Computed values

formula & symmetry & case & method & remark & E$_{surf}$ [J/m2] \\
\hline
Ac$_{4}$PbTe$_{3}$ & I4/mmm & (1 0 5) slab & r²SCAN+rVV10 & - & 0.79 \\
RhAgTe$_{4}$ & P2/m & (1 0 0) slab & r²SCAN+rVV10 & - & 0.45 \\
beta-V$_{2}$Zn$_{2}$O$_{7}$ & - & (1 3 $\bar{1}$) slab & r²SCAN & perhaps lowered by a distortion & 0.64 \\
WLa$_{15}$Ba$_{8}$O$_{32}$ & R$\bar{3}$m & (02$\bar{2}$1) slab & r²SCAN & - & 0.69 \\
ScPd5 & P6/mmm & (10-11) surface & r²SCAN & perhaps lowered by a distortion & 1.34 \\
YAgSnSb & P4/nmm & (112) surface & r²SCAN & - & 0.78 \\
CaB2C2 & I4/mcm & (001) surface & r²SCAN & - & 1.39 \\
Fe2NiB & I-4 & (130) surface & r²SCAN & - & 2.50 \\
CdHg$_{7}$Tl$_{24}$Br$_{40}$ & I$\bar{4}$m2 & (1 1 2) slab & r²SCAN & - & 0.12 \\
SnAuTi$_{6}$ & Pm$\bar{3}$ & (1 1 0) slab & r²SCAN & - & 2.05 \\
BiTmTe$_{3}$ & R3m & (01$\bar{1}$8) slab & r²SCAN+U+rVV10 & - & 0.49 \\
Sn$_{3}$AgSr$_{3}$ & C2/m & (0 0 1) slab & r²SCAN & - & 0.58 \\